DFT results

Task: estimate the r²SCAN result for CdZnMgSeTe2 (space group C2).
Answer: low-frequency dielectric constant 9.4

Task: estimate the PBEsol result for Y2ZnGeN4 (space group I-4).
Answer: low-frequency dielectric constant 12.7

Task: estimate the PBEsol result for Al2Be2Si2P5N (space group P1) (remark: doubtful).
Answer: low-frequency dielectric constant 12.9

Task: estimate the PBEsol result for ordered CuIn0.5Ga0.5O2 (space group Pnnm) (remark: doubtful).
Answer: low-frequency dielectric constant 10.0

Q: What does PBEsol give for SrCsCO3F (space group P-6m2)?
A: The low-frequency dielectric constant is 7.2.

Q: What does PBEsol give for MgAs2O4 (space group C2/m)?
A: The low-frequency dielectric constant is 13.4.

Q: What does PBEsol give for RhCsKRbH6 (space group P3m1)?
A: The low-frequency dielectric constant is 7.2.

Task: estimate the r²SCAN result for MgSbSe2I (space group C2/m) (-1.6% uniaxial strain parallel to [100]).
Answer: low-frequency dielectric constant 23.8

Task: estimate the r²SCAN result for Rb2CdF2Cl2 (space group I4/mmm) (at 3 GPa).
Answer: low-frequency dielectric constant 5.4

Q: What does r²SCAN give for ordered YTlS0.5Se1.5 (space group P3m1)?
A: The low-frequency dielectric constant is 21.7.

Task: estimate the PBEsol result for ordered Al2STe1.5Se0.5 (space group P1).
Answer: low-frequency dielectric constant 9.6

Q: What does PBEsol give for ordered Cs0.5Na0.5MgSb (space group P4mm) (remark: doubtful)?
A: The low-frequency dielectric constant is 13.7.

Q: What does r²SCAN give for Zr3Zn2O8 (space group C2/m)?
A: The low-frequency dielectric constant is 25.6.

Q: What does PBEsol give for LiHfIrPb (space group F-43m) (remark: doubtful)?
A: The low-frequency dielectric constant is 29.4.

Q: What does PBEsol give for AgCNS (space group C2/c) (+4.5% [010]/[100] shear strain)?
A: The low-frequency dielectric constant is 12.8.

Task: estimate the PBEsol result for Sr2CN2ClBr (space group Cm).
Answer: low-frequency dielectric constant 7.7

Q: What does r²SCAN give for ZnCdMgS3 (space group P1) (at the lattice parameters of MgCdZnSe3)?
A: The low-frequency dielectric constant is 10.2.

Q: What does r²SCAN give for SnLiRbCl6 (space group P312) (under 3 GPa pressure)?
A: The low-frequency dielectric constant is 5.7.

Q: What does r²SCAN give for BaB2PbO6 (space group R-3) (+3% biaxial strain in (10-10), no Poisson relaxation)?
A: The low-frequency dielectric constant is 13.2.

Q: What does r²SCAN give for ordered Sr2MgSb0.5As1.5 (space group Cm)?
A: The low-frequency dielectric constant is 14.2.

Q: What does PBEsol give for ordered In0.2Al0.8P (space group R3m)?
A: The low-frequency dielectric constant is 11.1.

Q: What does r²SCAN+D4 give for LuSeH (space group P-6m2)?
A: The low-frequency dielectric constant is 14.2.

Task: estimate the r²SCAN+D3(BJ) result for HfSrSi2O7 (space group Cmcm).
Answer: low-frequency dielectric constant 9.0

Q: What does PBEsol give for Pd2HfO6 (space group P-31m) (remark: doubtful)?
A: The low-frequency dielectric constant is 21.4.